Task: estimate the PBE+D3(BJ) result for Cu5Cl4Br (space group No. 139).
Answer: calculated band gap 0.40 eV

Task: estimate the r2SCAN meta-GGA result for In4GaAl3N8 (space group No. 156).
Answer: calculated band gap 0.91 eV

Task: estimate the HSE06 hybrid DFT result for ScGaO3 (space group No. 161).
Answer: calculated band gap 5.68 eV

Q: What does GLLB-SC give for HfZrTiSiO8 (space group P2) (-2% biaxial strain in the (100) plane)?
A: The calculated band gap is 4.91 eV.

Q: What does HSE06@PBE give for Pb2SiGeN4 (space group No. 156) (-1% biaxial strain in the (0001) plane)?
A: The calculated band gap is 1.37 eV.

Q: What does PBEsol+U give for La2MnSnO6 (space group No. 225) (at 10 GPa)?
A: The calculated band gap is 0.00 eV.

Q: What does DFT (PBE) give for W2MoGeSi5 (space group No. 8) (-3% uniaxial strain along [001])?
A: The calculated band gap is 0.00 eV.

Q: What does DFT (PBEsol) give for Co4GeSi3 (space group No. 146) (+2% uniaxial strain along [11-20], other dimensions held)?
A: The calculated band gap is 0.00 eV.

Q: What does DFT (PBEsol) give for delta-HAlO2 (space group No. 31)?
A: The calculated band gap is 6.03 eV.

Task: estimate the DFT (PBEsol) result for LiSb3S8 (space group P21/c) (at 3 GPa).
Answer: calculated band gap 0.31 eV

Q: What does r2SCAN meta-GGA give for AlYO3 (space group No. 156) (at 4.5 GPa)?
A: The calculated band gap is 3.82 eV.

Q: What does GW (G0W0 from PBE) give for HZO (HfZrO4) (space group No. 65)?
A: The calculated band gap is 5.38 eV.